| compound | space group | case | functional | remark | result |
|---|---|---|---|---|---|
| zinc-blende SiGe | - | interstitial manganese atom, atomically ordered alloy, net magnetization 5 μB/cell (q = +2), 4 μB/cell (q = +1) | DD-r2SCAN | such values missed their lab check | vertical emission energy for radiative electron capture at charge state +2 0.73 eV; vertical optical ionization energy, electron to the conduction band, initial charge state +1 0.90 eV; vertical PL energy, valence band hole captured by the defect at q = +1 0.19 eV; vertical absorption energy for exciting a valence band electron to the defect at charge +2 0.37 eV |
| Si | - | gold substitutional adjacent to an aluminum substitutional, spin-polarized, total moment 1 μB at charge state +1 and 2 μB at charge state 0 | HSE06 hybrid DFT | the spin is unsure; such energies were too low in their lab check | vertical emission energy for radiative electron capture at charge state +1 0.91 eV; vertical optical ionization energy, electron to the conduction band, initial charge state 0 1.06 eV; vertical PL energy, valence band hole captured by the defect at q = 0 0.08 eV; vertical absorption energy for exciting a valence band electron to the defect at charge +1 0.23 eV |
| β-Si3N4 | - | antisite silicon on the nitrogen sublattice, 3-coordinate N site, mean N–Si bond length 1.73 Å, spin-only moments 1 μB (charge 0) and 0 μB (charge -1), charge -1 in a higher-lying local minimum | HSE06 hybrid DFT | one charge is never the lowest (negative U); such energies were too low in their lab check | vertical emission energy for radiative electron capture at charge state 0 0.89 eV; vertical optical ionization energy, electron to the conduction band, initial charge state -1 2.34 eV; vertical PL energy, valence band hole captured by the defect at q = -1 3.43 eV; vertical absorption energy for exciting a valence band electron to the defect at charge 0 4.88 eV |
| m-HfO2 | - | interstitial carbon atom, N↑ − N↓ equivalent to 0 μB at q = +4 and 1 μB at q = +3, higher-lying local minimum at q = +4 | DD-r2SCAN | one charge is never the lowest (negative U); the host also self-traps holes; such values missed their lab check | vertical PL energy, valence band hole captured by the defect at q = +3 0.53 eV; vertical absorption energy for exciting a valence band electron to the defect at charge +4 4.99 eV |
| corundum (Al2O3) | - | interstitial hydrogen atom, spin-polarized, total moment 1 μB at charge state 0 and 0 μB at charge state -1 | HISS | one charge is never the lowest (negative U); such values missed their lab check | vertical emission energy for radiative electron capture at charge state 0 1.24 eV; vertical optical ionization energy, electron to the conduction band, initial charge state -1 6.61 eV; vertical PL energy, valence band hole captured by the defect at q = -1 2.83 eV; vertical absorption energy for exciting a valence band electron to the defect at charge 0 8.20 eV |
| GaN | - | interstitial platinum atom, spin-polarized, total moment 0 μB at charge state +4 and 1 μB at charge state +3 | r2SCAN meta-GGA | one charge is never the lowest (negative U); one charge would lose its carrier to a band; such energies were too low in their lab check | vertical emission energy for radiative electron capture at charge state +4 1.78 eV; vertical absorption energy for exciting a valence band electron to the defect at charge +4 0.58 eV |
| monoclinic ZrO2 | P21/c | S on O's site, on the O site with 3 Zr neighbours at a mean 2.09 Å, net spin 0 μB at charge +6 and 1 μB at charge +5, in a metastable form at charge +5 | DD-r2SCAN | it has rearranged away from the named sites; one charge is never the lowest (negative U); an unsure charge correction; the host also self-traps holes; such values missed their lab check | vertical PL energy, valence band hole captured by the defect at q = +5 3.43 eV |
| bixbyite In2O3 | Ia-3 | Bi on In's site, on the In site with 6 O neighbours at a mean 2.19 Å, net spin 1 μB at charge +1 and 0 μB at charge 0 | r2SCAN meta-GGA | the host also self-traps holes; such energies were too low in their lab check | vertical PL energy, valence band hole captured by the defect at q = 0 0.49 eV |
| beta-Ga2O3 | C2/m | vacancy of O, on the O site with 3 Ga neighbours at a mean 1.87 Å, net spin 1 μB at charge +1 and 0 μB at charge 0, in a metastable form at charge +1 | DD-r2SCAN | one charge is never the lowest (negative U); the host also self-traps holes; such values missed their lab check | vertical PL energy, valence band hole captured by the defect at q = 0 1.44 eV; vertical absorption energy for exciting a valence band electron to the defect at charge +1 4.30 eV |
| C | Fd-3m | lattice vacancy, spin-polarized, total moment 1 μB at charge state +1 and 0 μB at charge state 0 | HISS | the spin is unsure; may be a broken-symmetry spin state; such values missed their lab check | vertical emission energy for radiative electron capture at charge state +1 5.19 eV; vertical optical ionization energy, electron to the conduction band, initial charge state 0 5.42 eV; vertical PL energy, valence band hole captured by the defect at q = 0 0.60 eV; vertical absorption energy for exciting a valence band electron to the defect at charge +1 0.83 eV |
| alpha-quartz SiO2 | P3221 | Ir on Si's site, net spin 2 μB at charge -3 and 1 μB at charge -4 | DD-r2SCAN | the spin is unsure; an unsure charge correction; such values missed their lab check | vertical emission energy for radiative electron capture at charge state -3 0.21 eV; vertical optical ionization energy, electron to the conduction band, initial charge state -4 2.36 eV; vertical PL energy, valence band hole captured by the defect at q = -4 8.22 eV; vertical absorption energy for exciting a valence band electron to the defect at charge -3 10.37 eV |
| 4H-SiC | - | carbon monovacancy adjacent to chlorine at the carbon position, C(k) and C(k) sites, total magnetization 0 μ_B (q = +3) and 1 μ_B (q = +2), metastable structure at q = +3 | HISS | such values missed their lab check | vertical emission energy for radiative electron capture at charge state +3 1.72 eV; vertical optical ionization energy, electron to the conduction band, initial charge state +2 3.05 eV; vertical PL energy, valence band hole captured by the defect at q = +2 0.63 eV; vertical absorption energy for exciting a valence band electron to the defect at charge +3 1.96 eV |
| HfZrO4 | Pc | Mn on Hf's site, net spin 3 μB at charge 0 and 4 μB at charge -1 | DD-r2SCAN | the host also self-traps holes; such values missed their lab check | vertical PL energy, valence band hole captured by the defect at q = -1 0.77 eV; vertical absorption energy for exciting a valence band electron to the defect at charge 0 3.70 eV |
| sinoite (Si2N2O) | - | oxygen monovacancy, spin-polarized, total moment 0 μB at charge state 0 and 1 μB at charge state -1 | DD-r2SCAN | such values missed their lab check | vertical emission energy for radiative electron capture at charge state 0 0.34 eV; vertical optical ionization energy, electron to the conduction band, initial charge state -1 2.55 eV; vertical PL energy, valence band hole captured by the defect at q = -1 5.50 eV; vertical absorption energy for exciting a valence band electron to the defect at charge 0 7.71 eV |
| Ge | - | copper substitutional, spin-polarized, total moment 1 μB at charge state -2 and 0 μB at charge state -3 | DD-r2SCAN | such values missed their lab check | vertical emission energy for radiative electron capture at charge state -2 0.05 eV; vertical optical ionization energy, electron to the conduction band, initial charge state -3 0.18 eV; vertical PL energy, valence band hole captured by the defect at q = -3 0.52 eV; vertical absorption energy for exciting a valence band electron to the defect at charge -2 0.65 eV |
| wurtzite AlN | P63mc | Si on N's site, net spin 1 μB at charge +4 and 2 μB at charge +3 | DD-r2SCAN | it has rearranged away from the named sites; one charge is never the lowest (negative U); an unsure charge correction; such values missed their lab check | vertical emission energy for radiative electron capture at charge state +4 3.03 eV; vertical optical ionization energy, electron to the conduction band, initial charge state +3 6.46 eV; vertical PL energy, valence band hole captured by the defect at q = +3 0.19 eV; vertical absorption energy for exciting a valence band electron to the defect at charge +4 3.62 eV |
| InGaZnO4 | P2/m | indium monovacancy adjacent to lithium at the zinc position, ordered cation arrangement, at the In site with 6 O nearest neighbours, mean distance 2.19 Å, net magnetization 2 μB in charge state -2 and 1 μB in charge state -3 | HSE06 hybrid DFT | one charge is never the lowest (negative U); the pair isn't bound at some charges; such energies were too low in their lab check | vertical emission energy for radiative electron capture at charge state -2 0.35 eV; vertical absorption energy for exciting a valence band electron to the defect at charge -2 2.67 eV |